Within HSE, Ag4Co in Ibam (+1.5% uniaxial strain along [100]) is found to have a density of states within about 0.2 eV of the Fermi level of 0.263 states/eV per atom, a spin polarisation near the Fermi level of -7.03 % and a largest spin moment on one atom of 2.172 μB.
HfCoNiSi2 in Cccm was studied in r²SCAN, where its volume equals 13.2 Å³/atom.
Within LDA, Pt3HgIn2 in P4/mmm (+4.5% biaxial strain in the (001) plane) is found to have a density of states within about 0.2 eV of the Fermi level of 0.429 states/eV per atom.
TiFe4In in F-43m (+2.4% biaxial strain in the (111) plane) was studied in LDA (remark: doubtful), where its energy relative to the unstrained cell equals 15.30 meV/atom and its mean in-plane stress, positive in tension equals 8.012 GPa.
SrTaO3 in I4/mcm (+1.5% uniaxial strain along [110], other dimensions held) was studied in r²SCAN, where its mean distance to the nearest neighbour equals 2.178 Å, its shortest distance from O to its first shell of neighbours equals 2.018 Å and its longest distance from O to its first shell of neighbours equals 2.048 Å.
MnPd4 in P-1 (+1% uniaxial strain along [010]) was studied in r²SCAN, where its density of states within about 0.4 eV of the Fermi level equals 0.976 states/eV per atom, its largest spin moment on one atom equals 4.191 μB, its energy relative to the unstrained cell equals 0.749 meV/atom and its uniaxial stress, positive in tension equals 1.485 GPa.
Fe3Pt4Cu in P4/mmm was studied in GGA-PBEsol, where its density of states within about 0.2 eV of the Fermi level equals 0.647 states/eV per atom, its spin polarisation near the Fermi level equals -26.92 %, its shear modulus (Hill average) equals 100.9 GPa, its Young's modulus (Hill average) equals 263.9 GPa, its elastic constant C11 equals 413.9 GPa and its elastic constant C12 equals 102.6 GPa.
Within r²SCAN, CdTiN2 in Pna2_1 is found to have a calculated smallest direct gap of 2.839 eV.
Within GGA-PBEsol, LaZrAgN in Cmcm (-1% biaxial strain in the (100) plane) is found to have a density of states within about 0.2 eV of the Fermi level of 0.668 states/eV per atom, an energy relative to the unstrained cell of 2.772 meV/atom and a mean in-plane stress, positive in tension of -2.143 GPa.
LaMn2SiN in Cmcm (+0.75% uniaxial strain along [100]) was studied in r²SCAN, where its volume equals 16.1 Å³/atom.
Pd3Al in I4/mmm was studied in RPA@r²SCAN, where its energy relative to the Pm-3m structure equals 15.19 meV/atom.
Sc2CoAl in P4/mmm (on the lattice of Sc2CoIn) was studied in PBEsol+DMFT, where its largest lasting moment of a d shell in the paramagnet equals 0.452 μB, its largest instantaneous moment of a d shell equals 1.472 μB and its mass enhancement of the quasiparticles equals 1.596.
Co4Ni in Immm (-0.8% biaxial strain in the (100) plane) was studied in GGA-PBEsol, where its density of states within about 0.2 eV of the Fermi level equals 1.089 states/eV per atom, its spin polarisation near the Fermi level equals -72.36 %, its largest spin moment on one atom equals 1.613 μB, its energy relative to the unstrained cell equals 2.034 meV/atom and its mean in-plane stress, positive in tension equals -3.877 GPa.
Within AM05, SrPdP6 in C2/m is found to have an energy of formation of -0.41 eV/atom.
Within GGA-PBEsol, NiPt5 in P4/mmm is found to have a density of states within about 0.2 eV of the Fermi level of 1.713 states/eV per atom, a spin polarisation near the Fermi level of -7.13 %, a largest spin moment on one atom of 0.539 μB and an orbital moment of the most magnetic element of 0.010 μB.
Within HSE06+D3, Xe in P63/mmc (at 1.5 GPa) is found to have a lowest optical phonon at the zone centre (negative if imaginary) of 26.70 cm⁻¹.
YCo in P6_3/mmc was studied in PET-OMat-S (machine-learned potential), where its volume equals 20.6 Å³/atom.
C3H6N10O3 in P1 (at 4 GPa) was studied in PBEsol+D3(BJ), where its hole mass (harmonic mean over directions) equals 1.736 m_e.
HfSn3S6Se2 in P3m1 (+3% biaxial strain in the (10-10) plane, other dimensions held) was studied in r²SCAN+D3(BJ), where its energy relative to the unstrained cell equals 10.64 meV/atom and its mean in-plane stress, positive in tension equals 2.284 GPa.
Within HISS, CoNi4Cu3 in P2/m (-1% biaxial strain in the (001) plane) (remark: doubtful) is found to have a volume of 11.8 Å³/atom.
Within BEEF-vdW, TaNbPd4 in Cmmm (remark: doubtful: it includes the strain energy of another functional's geometry) is found to have an energy of formation of -0.34 eV/atom.
Within r²SCAN, VAu in Pm-3m (remark: doubtful: two programs disagree under PBEsol) is found to have an energy relative to the P21/m structure of 15.64 meV/atom.
SrRhO3 in Imma was studied in r²SCAN, where its volume equals 12.2 Å³/atom.
Within r²SCAN+D3(BJ), COS in R3m (at 1 GPa) is found to have a calculated smallest direct gap of 5.039 eV.